DFT results

formula & space group & case & theory & result \\
\hline
AgCu5Sn2 & Pmm2 & Cd substituting for Sn (site 1 of 2), 25% Cd & DFT (r2SCAN) & lattice parameter a 4.325 Å; cell length b 5.752 Å; length of lattice vector c 4.742 Å; mean distance between the dopant and its 12 nearest neighbours 2.814 Å; change in cell volume per atom -1.119 % \\
TiSn2S2Se4 & P3m1 & Nb substituting for Sn (next to 6 S), 12.5% Nb & PBE+D3(BJ) & lattice parameter a 3.670 Å; length of lattice vector c 17.61 Å; mean distance between the dopant and its 6 nearest neighbours 2.491 Å; change in cell volume per atom -0.478 % \\
Hf3Ti2N5 & R-3m & C substituting for N (site 2 of 3), 20% C & DFT-PBE & lattice parameter a 3.165 Å; length of lattice vector c 38.27 Å; mean distance between the dopant and its 6 nearest neighbours 2.264 Å; change in cell volume per atom 1.550 % \\
TaMo3S8 & P-6m2 & Cl substituting for S (site 4 of 4), 1 in 24 & PBE+D3(BJ) & lattice parameter a 3.191 Å; length of lattice vector c 24.00 Å; mean distance between the dopant and its 3 nearest neighbours 2.503 Å; change in cell volume per atom 0.067 % \\
WMoS$_{2}$Te$_{2}$ & No. 156 & Fe-for-W substitution (Fe$_{\mathrm{W}}$), substitution level 1/4 & rev-vdW-DF2 & lattice parameter a 3.352 Å; length of lattice vector c 13.21 Å; mean distance between the dopant and its 6 nearest neighbours 2.510 Å; change in cell volume per atom -0.243 % \\
Cu$_{2}$TlSe$_{2}$ & No. 139 & S-for-Se substitution (S$_{\mathrm{Se}}$), with 25% sulfur & DFT (r2SCAN) & lattice parameter a 3.833 Å; length of lattice vector c 14.17 Å; mean distance between the dopant and its 4 nearest neighbours 2.324 Å; change in cell volume per atom -2.176 % \\
6H-SiC & No. 186 & Sb-for-Si substitution (Sb$_{\mathrm{Si}}$) (site 3 of 3), substitution level 1/24 & DFT-PBE & lattice parameter a 3.121 Å; length of lattice vector c 15.30 Å; mean distance between the dopant and its 4 nearest neighbours 2.070 Å; change in cell volume per atom 1.821 % \\
Cd$_{2}$ZnSTe$_{2}$ & No. 44 & - & DFT (LDA) & lattice parameter a 4.251 Å; cell length b 4.315 Å; length of lattice vector c 18.16 Å; mass density 5.758 g/cm³; avg. NN distance r$_{NN}$ 2.570 Å; shortest interatomic contact 2.399 Å \\